SiOC(CH₃)(CHC(CH₃)(O)) adsorbate on the Si-terminated (111) surface of CoSi₂ by RPBE//rev-vdW-DF2 (remark: the same calculation in rev-vdW-DF2 missed its lab check) -> energy of formation from CH₄(g), H₂O(g), SiH₄(g) and H₂(g) 5.70 eV
amorphous Ga-Zn mixed oxide with a molar Ga-to-Zn ratio of 5:1, O atom (bonded to 2 Ga and 1 Zn; 3.76 Å from the defect) at an O vacancy holding one H (charge -1; as H on metal; the missing O was bonded to 3 Ga; nearest metals Ga at 1.5 Å, Ga at 1.7 Å, Ga at 1.9 Å, Ga at 3.3 Å and Ga at 3.5 Å) by LAK on r²SCAN geometries (remark: such values missed their lab check; a learned potential made the glass; metals trap two of the electrons, and in HSE06 such forms are almost never as stable as charge +1) -> nuclear quadrupole coupling constant C_Q of ¹⁷O 4.83 MHz
amorphous mixed oxide of indium, gallium and zinc in the atomic proportions 2:1:1, O atom (bonded to 3 In; to 4 In without the defect; 2.38 Å from the defect) at an O vacancy holding two H (charge +2; as one H on metal and a hydroxyl; the missing O was bonded to 3 In; nearest metals In at 1.9 Å, In at 2.1 Å, In at 2.3 Å, In at 3.1 Å and Ga at 3.3 Å) by r2SCAN (remark: not checked against measurements; a learned potential made the glass; without the cell's charged background, about 0.2 eV higher per unit of positive charge; with the core hole its sign may differ) -> initial-state O 1s core-level shift (CLS) from the mean O binding energy in the defect-free film 0.28 eV, defect-induced initial-state shift in the O 1s binding energy of the same atom -0.03 eV
diamond cubic Si, complex formed by a substitutional boron atom and iron at an interstitial site, charge 0, spin 3/2, about C3v symmetry, nucleus: Si with 4 Si at 2.35 to 2.36 Å, 4.54 Å from the atom with the most spin, mean of 3 alike by HSE06 -> spin density integrated over the atom's Voronoi cell 0.004 electrons, s-projected spin magnetization within the atom's PAW sphere 0.001 electrons, p-orbital spin population in the atom's PAW sphere 0.002 electrons
the aqueous cleavage of the Si-O bond of Si(OSiH3)(OH)2-OSiH3 (a cluster model of SiO2) by water (helped by HF), 3 further explicit waters, etchant at 1 mol/L, associative path by PBE0-D3(BJ)/SMD//B3LYP-D4 (remark: this method missed its lab check; in ωB97M-V/SMD it lies below a neighboring minimum, so is no barrier from that side) -> ΔG(TS3, Si–O cleavage) vs. separated reactants at 25 °C 88.5 kJ mol⁻¹
alpha-Al₂O₃, phosphorus substitutional on aluminum, defect charge -1, electron spin 1/2, point symmetry ~C3 by r²SCAN on HSE06 geometries -> spin population summed over all Al atoms 0.02 electrons, spin population summed over all O atoms 0.32 electrons, spin population summed over all P atoms 0.67 electrons
amorphous mixed oxide of indium, gallium and zinc in the atomic proportions 1:3:6, Zn atom (bonded to 4 O at 1.87 to 2.14 Å), melt-quench model no. 2, without defects by r2SCAN (remark: such values missed their lab check; a learned potential made the glass) -> C_Q(⁶⁷Zn) -31.0 MHz, ηQ 0.81
symmetric Σ9(114) grain boundary with tilt axis [11̄0] in FCC Au by PBEsol + Landauer transport (remark: the same calculation in r2SCAN missed its lab check; a lower structure may exist; may depend on the cell's size) -> resistance-area product 0.151 fΩ m², electron reflection coefficient R (mean) 11.7 %, areal Landauer conductance 0.7754 ×10¹⁵ S/m²
bare monoclinic ZrO2(-111), etch step F2(g) → F (on 1 O and 1 Zr) + F (on 1 Zr) (F2 breaking its F-F bond), 1.33 nm² cell by r²SCAN+rVV10 (remark: charges from the smooth valence density) -> total Bader charge of the gas-derived atoms in the adsorbed product state -0.95 e
otherwise clean Si(001)-2×1, with its top two layers of Ge, reaction Cl* + H* → HCl(g) (recombinative desorption) at neighbouring atoms of two dimers in one row (Ge-Cl and Ge-H), A = 2.36 nm² per surface cell by HSE06-D3(BJ)//r²SCAN+rVV10 (remark: not checked against measurements; a state with two lone dangling bonds may have a lower, spin-polarized form) -> E_rxn to fully separated products 1.66 eV, reaction energy with products still adsorbed 1.24 eV, product desorption energy 0.42 eV
F on O's site in amorphous In-Ga-Zn oxide (In:Ga:Zn = 1:1:4), Fermi level at the conduction band minimum, against ½F2 and ½O2 by HSE06 (relaxed in HSE06) (remark: a learned potential made the glass; not checked against measurements; some of its traps are shallow in r2SCAN, and may ionise in a larger cell) -> formation energy spread (1σ) over sites at charge -1 0.45 eV
hydroxylated monoclinic HfO2(-111), with 2.3 terminal OH and 2.3 bridging OH per nm², band of the O-H stretch of OH bonded to Hf (one mode per cell) at the reacting site before the step O-H* + SiMe2(NMe2)2 → O-SiMe2(NMe2)* + HNMe2, 1.3 nm² cell by r²SCAN+rVV10 (remark: such values missed their lab check in r2SCAN+rVV10) -> wave number (harmonic) 3809 cm^-1, ν_anh (Morse estimate) 3623 cm^-1, harmonic vibrational frequency upon H-to-D isotopic substitution 2772 cm^-1
product complex of the vapor-phase ligand redistribution CuCl + SiH₂I₂ → CuI + SiH₂ClI, spin singlet by ωB97X-D3(BJ) -> relative entropy at 298 K and 1 bar (vs. separated reactants) -132.9 J/(mol K), copper–iodine interatomic distance for the additional bond joining the reactants 2.48 Å, MBO of the extra Cu–I bond between the two reactants 0.59, Hirshfeld fragment charge (first reactant) 0.13 e
BaPt₂Ga₂ (space group P2₁/c), r2SCAN-optimized geometry with lattice parameters b < c < a by HSE06 -> average Fermi velocity 4.61 ×10⁵ m/s
gaseous IrO2Cl2, name: dichlorodioxoiridium by r²SCAN-D4//ωB97X-D3(BJ) (remark: not checked against measurements) -> adiabatic ionisation energy 9.73 eV, vertical first electron affinity 2.72 eV, EA_adiab 3.96 eV
CH₂C(CH₂)N* on the Ni-terminated δ-Ni₂Si(100) surface (axes b < a < c) by optB88-vdW//rev-vdW-DF2 (remark: the same calculation in rev-vdW-DF2 missed its lab check) -> E_f [CH₄(g)/NH₃(g)/H₂(g) reference] 3.08 eV